DFT results

Q: What does EAM (force field) give for hexagonal Ta2PdAl3 (space group P63/mmc, no. 194) (remark: doubtful: it relaxed to a cell whose proportions differ from the given one's by over 8%)?
A: The bulk modulus is 134 GPa.

Task: estimate the r²SCAN+D3(BJ) result for NaOsOCl4 (space group C2/m).
Answer: density of states within about 0.2 eV of the Fermi level 0.485 states/eV per atom

Task: estimate the MS-B86bl result for a neutral As-on-Rh antisite (4-fold site) in SrRh6SbAs3 (space group P-6m2) (33-atom cell).
Answer: density of states within about 0.4 eV of the Fermi level 0.494 states/eV per atom

Task: estimate the BEEF-vdW result for the (11-20) face of hexagonal YAlCO (space group P63mc, no. 186) (8.6 Å film).
Answer: ionization potential 3.70 eV

Task: estimate the mBEEF result for the (100) surface of Pd3In (space group Pmmn) (4.6 Å film).
Answer: calculated band gap 0.00 eV

Q: What does r²SCAN give for hexagonal LaAuGe (space group P63/mmc, no. 194)?
A: The lattice constant a is 4.479 Å, the lattice constant c is 8.293 Å, the density is 9.416 g/cm³, the mean distance to the nearest neighbour is 2.829 Å and the mean distance from La to its 12 nearest neighbours is 3.314 Å.

Task: estimate the r²SCAN result for the (010) face of monoclinic Au3InSbBi (space group P21/m, no. 11) (4.1 Å film) (remark: doubtful: it includes the strain energy of another functional's geometry).
Answer: surface energy 0.38 J/m2

Q: What does r²SCAN give for the neutral boron vacancy (VB) in tetragonal Y3Fe2B2N3 (space group I4/mmm, no. 139) (50-atom cell)?
A: The density of states within about 0.4 eV of the Fermi level is 0.241 states/eV per atom, the spin polarisation near the Fermi level is 0.26 %, the net spin moment of the cell is 17.41 μB and the largest spin moment on one atom is 2.259 μB.